DFT results

Ba2CuAuP2 in P-6m2; r2SCAN+rVV10; theoretical band gap including spin-orbit coupling 0.00 eV
YPdCuSn2 in I-4m2; r²SCAN; theoretical band gap including spin-orbit coupling 0.00 eV
O$_{12}$Ra$_3$SrW$_2$Zn$_2$ in No. 160; HSE06; theoretical band gap including spin-orbit coupling 4.36 eV
Ir$_2$Y$_2$Zn$_{15}$ in No. 166; r²SCAN; theoretical band gap including spin-orbit coupling 0.00 eV
HgSnSe in P3m1; HSE06; theoretical band gap including spin-orbit coupling 0.00 eV
YAu2Zn3 in C2/m; r²SCAN; theoretical band gap including spin-orbit coupling 0.00 eV
AgAl$_4$Au$_3$Y$_2$ in No. 115; r²SCAN; theoretical band gap including spin-orbit coupling 0.00 eV
Co2SbTe3 in Pm; r²SCAN; theoretical band gap including spin-orbit coupling 0.00 eV
Ge$_2$Sn$_2$Y$_5$ in No. 64; r²SCAN; theoretical band gap including spin-orbit coupling 0.00 eV
BiInPt$_2$ in No. 187; HSE06; theoretical band gap including spin-orbit coupling 0.00 eV
MgRh$_5$Ta$_4$ in No. 123; r²SCAN; theoretical band gap including spin-orbit coupling 0.00 eV
AsBaSb$_2$ in No. 12; HSE06; theoretical band gap including spin-orbit coupling 0.00 eV
Cu6GeWSe8 in P63mc; HSE06; theoretical band gap including spin-orbit coupling 1.33 eV [measured: Cu6GeWSe8 (hexagonal): band gap 1.59 eV (polycrystal)]
Al$_4$PdPtSr$_2$ in No. 38; r²SCAN; theoretical band gap including spin-orbit coupling 0.00 eV
CrSnTe$_4$ in No. 74; r2SCAN+rVV10; theoretical band gap including spin-orbit coupling 0.00 eV
PtSi$_{64}$ in No. 215; HSE06; theoretical band gap including spin-orbit coupling 0.70 eV
TaNb14Pd in Cmmm; r²SCAN; theoretical band gap including spin-orbit coupling 0.00 eV
SrPd4Sn4 in I4/m; r²SCAN; theoretical band gap including spin-orbit coupling 0.00 eV
Ca$_2$CuPd$_4$Sb$_3$ in No. 115; r²SCAN; theoretical band gap including spin-orbit coupling 0.00 eV
AuGaPdSc in No. 216; r²SCAN; theoretical band gap including spin-orbit coupling 0.00 eV
BaSb$_2$Sn in No. 140; HSE06; theoretical band gap including spin-orbit coupling 0.00 eV
Ir5Ga6 in Immm; r²SCAN; theoretical band gap including spin-orbit coupling 0.00 eV
Ca$_2$OPb$_2$Sc$_2$ in No. 139; HSE06; theoretical band gap including spin-orbit coupling 0.00 eV
STe$_2$Y$_3$ in No. 139; r2SCAN+rVV10; theoretical band gap including spin-orbit coupling 0.00 eV
La5Pb3Sb in P63/mcm; HSE06; theoretical band gap including spin-orbit coupling 0.00 eV
CaCu$_4$Pt in No. 187; r²SCAN; theoretical band gap including spin-orbit coupling 0.00 eV
Cu$_2$Mg$_3$Pt in No. 164; r²SCAN; theoretical band gap including spin-orbit coupling 0.00 eV
MnNiSb6 in C2/m; r²SCAN; theoretical band gap including spin-orbit coupling 0.00 eV
Au$_{12}$Ca$_2$Pd$_5$ in No. 166; r²SCAN; theoretical band gap including spin-orbit coupling 0.00 eV
Mg2Ag3Au2 in C2/m; r²SCAN; theoretical band gap including spin-orbit coupling 0.00 eV
Au$_{14}$CrGe in No. 38; r²SCAN; theoretical band gap including spin-orbit coupling 0.00 eV
CaMg$_2$Sn$_2$Sr in No. 156; HSE06; theoretical band gap including spin-orbit coupling 0.00 eV